First-principles data

[optB88-vdW] TaSe2 in P63/mmc: DOS within ~0.2 eV of EF = 0.832 states/eV per atom
[r2SCAN+rVV10] PbGeP₂ in R3m, No. 160 (remark: doubtful: the gap is so narrow that the bands may be inverted): directional harmonic mean hole mass ⟨1/mh*⟩⁻¹ = 0.425 m_e
[PBE] BaHfFe2Si2 in P4mm: K0 = 61 GPa
[PBE] ordered Sn₀.₂₅Si₀.₂₅Ge₀.₅ in P4̄m2, No. 115, under biaxial strain of +0.75% in the (100) plane: computed band gap = 0.00 eV
[PET-OMat-S (machine-learned potential)] ordered CdSe₀.₅Te₀.₅ in R3̄m, No. 166: volume per atom = 26.3 Å³/atom
[PBEsol] MnNiAsBr in P3m1, No. 156, external pressure of 8 GPa: net spin moment = 0.72 μB per atom
[HSEsol] InBP2 in P-4m2: computed band gap = 0.76 eV
[PBEsol] Ga-II in I4̄3d, No. 220: DOS within ~0.2 eV of EF = 0.430 states/eV per atom
[SCAN] Ru in Fm-3m: C44 = 275.4 GPa, Poisson's ratio (Voigt–Reuss–Hill average) = 0.245, vL (polycrystal) = 6.941 km/s, transverse sound velocity vt of the polycrystalline aggregate = 4.035 km/s, Debye temperature from elastic constants = 564.6 K [observed: Ru (P63/mmc): longitudinal speed of sound = 6530 m/s, or 6.53 km/s; Ru (hcp, P63/mmc): Poisson's ratio = 0.25 (298 K, annealed), transverse speed of sound = 3740 m/s, or 3.74 km/s; Ru (hexagonal, P63/mmc): Debye temperature = 600 K (approximate)]
[PBE] In₂GeSiO₇ in Cm, No. 8, under biaxial strain of -0.75% in the (100) plane: volume per atom = 12.8 Å³/atom
[PBE] In2GaAlO6 in R3 (remark: doubtful): directional harmonic mean hole mass ⟨1/mh*⟩⁻¹ = 1.944 m_e
[revPBE+D3(BJ)] Ba₂AgSb in Fm3̄m, No. 225, [110]–[001] shear strain: +3.38% (remark: without LO-TO splitting): ω_max(Γ) = 112 cm-1
[PBE] LiInOTe in Pmm2: a-axis length = 3.758 Å, unit cell dimension b = 4.138 Å, lattice constant c = 5.672 Å, calculated density = 4.995 g/cm³, average nearest-neighbor distance = 2.319 Å, shortest O–neighbor distance in the first coordination shell = 2.160 Å
[PBEsol] Sr₂PbTiO₆ in P4/mmm, No. 123: K0 = 151 GPa
[PBEsol] LaCuOS in P4/nmm, No. 129: lowest zone-centre optic mode frequency (negative when imaginary) = 69.58 cm-1
[PET-OMat-S (machine-learned potential)] SnC in P6₃mc, No. 186, -3% uniaxial strain parallel to [11̄00]: total energy per atom referenced to zero strain = 10.66 meV/atom, σ_uniaxial (tensile > 0) = -6.931 GPa
[PBEsol] Fe₂PtPdNi₄ in Pmmm, No. 47: volume per atom = 11.9 Å³/atom
[SCAN] In₂GaP₂As in Imm2, No. 44: conduction-band effective mass = 0.07 m_e
[rev-vdW-DF2] WMoS₂Te₂ in P6̄m2, No. 187, under biaxial strain of -0.5% in the (101̄0) plane: volume per atom = 21.2 Å³/atom
[LDA] Ta4GaTe4Se4 in F-43m (remark: doubtful: it includes the strain energy of another functional's geometry): heat of formation = -0.53 eV/atom
[r2SCAN] RuIr in R3̄m, No. 166, [0001]–[11̄00] shear strain: +3.6%: DOS within ~0.2 eV of EF = 0.886 states/eV per atom, average electron speed at the Fermi level = 7.099 10⁵ m/s, total energy per atom referenced to zero strain = 12.37 meV/atom, shear stress component = 7.790 GPa
[PBE] VCoSi in F4̄3m, No. 216: directional harmonic mean hole mass ⟨1/mh*⟩⁻¹ = 0.692 m_e
[PBE] cubic SrSnO₃, -1% uniaxial strain parallel to [001] (remark: doubtful): static k value = 84.5 [observed: unstrained SrSnO3 (perovskite, Pnma): static permittivity = 18 (ceramic, 293 K, at 1 MHz)]
[r2SCAN] ZrNb3Si4 in Pm, at 2 GPa: DOS within ~0.2 eV of EF = 0.498 states/eV per atom